Calculated properties

[r2SCAN+rVV10] Ba7Bi2O12 (space group R32): net spin moment = 0.00 Bohr magnetons per atom
[rev-vdW-DF2] Sn28O41Se (space group P1): net spin moment = 0.00 Bohr magnetons per atom
[r2SCAN] Ni4Al5O (space group P-4m2): net spin moment = 0.01 Bohr magnetons per atom
[r2SCAN+rVV10] Ba6GeO2 (space group C2/m) (remark: the magnetic order is undecided): net spin moment = 0.00 Bohr magnetons per atom
[r2SCAN] CsSc2ZrAsTe3 (space group R3m): net spin moment = 0.00 Bohr magnetons per atom
[r2SCAN] CaAu8Al4 (space group I4/mmm): net spin moment = 0.00 Bohr magnetons per atom
[r2SCAN] IrSn2Si (space group P21/c): net spin moment = 0.00 Bohr magnetons per atom
[r2SCAN] proustite (Ag3AsS3): net spin moment = 0.00 Bohr magnetons per atom
[r2SCAN] WSb2O6 (space group P21/c): net spin moment = 0.00 Bohr magnetons per atom
[r2SCAN] ScFe2Rh4Hg2H (space group I4/mmm): net spin moment = 0.00 Bohr magnetons per atom
[r2SCAN+rVV10] Bi5Se8 (space group R-3m) (remark: the magnetic order is undecided): net spin moment = 0.02 Bohr magnetons per atom
[r2SCANh] SrAl2Si2C4 (space group P4/m): net spin moment = 0.00 Bohr magnetons per atom